Task: estimate the DFT (r2SCAN) result for intermetallic Y2PdPt5 (space group #55).
Answer: unscreened free-carrier plasma energy ħω_p 4.31 eV, minimum unscreened plasma energy over polarizations 4.10 eV, lowest plasmon frequency 12.86 eV, solar energy absorption of an opaque layer 45 %, daylight transmittance of a 10 nm film 13 % and bandwidth of hyperbolic dispersion 0.00 eV

Task: estimate the DFT (r2SCAN) result for CaMg15 (space group P-6m2).
Answer: unscreened free-carrier plasma energy ħω_p 5.33 eV, minimum unscreened plasma energy over polarizations 4.49 eV, lowest plasmon frequency 10.67 eV, plasmonic figure of merit −ε′/ε″ at 633 nm 3.3, solar energy absorption of an opaque layer 11 % and daylight transmittance of a 10 nm film 29 %

Q: What does DFT (r2SCAN) give for V2WAl (space group P4/mmm)?
A: The unscreened free-carrier plasma energy ħω_p is 3.54 eV, the minimum unscreened plasma energy over polarizations is 3.29 eV, the lowest plasmon frequency is 20.12 eV, the solar energy absorption of an opaque layer is 42 %, the daylight transmittance of a 10 nm film is 15 % and the bandwidth of hyperbolic dispersion is 0.00 eV.

Task: estimate the DFT (r2SCAN) result for Sc2Pt3CuSi4 (space group P-4m2).
Answer: unscreened free-carrier plasma energy ħω_p 4.75 eV, minimum unscreened plasma energy over polarizations 4.63 eV, lowest plasmon frequency 19.53 eV, solar energy absorption of an opaque layer 44 %, daylight transmittance of a 10 nm film 36 % and bandwidth of hyperbolic dispersion 0.00 eV

Task: estimate the DFT (r2SCAN) result for intermetallic DyCu4Ag (space group #216).
Answer: unscreened free-carrier plasma energy ħω_p 3.58 eV, lowest plasmon frequency 10.23 eV, plasmonic figure of merit −ε′/ε″ at 633 nm 0.10, solar energy absorption of an opaque layer 36 %, daylight transmittance of a 10 nm film 24 % and mean imaginary part of the interband dielectric function from 800 to 2500 nm 38

Task: estimate the DFT (r2SCAN) result for magnesium palladium telluride (MgPd4Te) (space group #38).
Answer: unscreened free-carrier plasma energy ħω_p 4.91 eV, minimum unscreened plasma energy over polarizations 4.10 eV, plasmonic figure of merit −ε′/ε″ at 633 nm 0.18, solar energy absorption of an opaque layer 40 %, daylight transmittance of a 10 nm film 25 % and bandwidth of hyperbolic dispersion 0.00 eV

Task: estimate the DFT (r2SCAN) result for intermetallic Ca2PtIn3 (space group #194).
Answer: unscreened free-carrier plasma energy ħω_p 3.85 eV, minimum unscreened plasma energy over polarizations 3.67 eV, lowest plasmon frequency 11.81 eV, plasmonic figure of merit −ε′/ε″ at 633 nm 0.23, solar energy absorption of an opaque layer 41 % and daylight transmittance of a 10 nm film 25 %

Q: What does DFT (r2SCAN) give for intermetallic Ti2Nb3Al4 (space group #12)?
A: The unscreened free-carrier plasma energy ħω_p is 2.99 eV, the minimum unscreened plasma energy over polarizations is 2.55 eV, the lowest plasmon frequency is 17.98 eV, the solar energy absorption of an opaque layer is 41 %, the daylight transmittance of a 10 nm film is 22 % and the bandwidth of hyperbolic dispersion is 0.00 eV.

Task: estimate the DFT (r2SCAN) result for intermetallic Nb6VMo (space group #139).
Answer: unscreened free-carrier plasma energy ħω_p 6.48 eV, minimum unscreened plasma energy over polarizations 5.79 eV, lowest plasmon frequency 10.67 eV, plasmonic figure of merit −ε′/ε″ at 633 nm 0.16, solar energy absorption of an opaque layer 32 % and daylight transmittance of a 10 nm film 19 %

Q: What does DFT (r2SCAN) give for intermetallic Ti2CoCu (space group #225)?
A: The unscreened free-carrier plasma energy ħω_p is 4.00 eV, the lowest plasmon frequency is 7.76 eV, the solar energy absorption of an opaque layer is 46 %, the daylight transmittance of a 10 nm film is 29 % and the mean imaginary part of the interband dielectric function from 800 to 2500 nm is 35.

Q: What does DFT (r2SCAN) give for tantalum nickel arsenide (TaNiAs) (space group #62)?
A: The unscreened free-carrier plasma energy ħω_p is 2.32 eV, the minimum unscreened plasma energy over polarizations is 2.22 eV, the lowest plasmon frequency is 22.33 eV, the solar energy absorption of an opaque layer is 46 %, the daylight transmittance of a 10 nm film is 25 % and the bandwidth of hyperbolic dispersion is 0.00 eV.

Q: What does r2SCAN+rVV10 give for La2SeS (space group P4/mmm)?
A: The unscreened free-carrier plasma energy ħω_p is 5.63 eV, the lowest plasmon frequency is 11.66 eV, the plasmonic figure of merit −ε′/ε″ at 633 nm is 1.1, the solar energy absorption of an opaque layer is 40 %, the daylight transmittance of a 10 nm film is 74 % and the bandwidth of hyperbolic dispersion is 0.00 eV.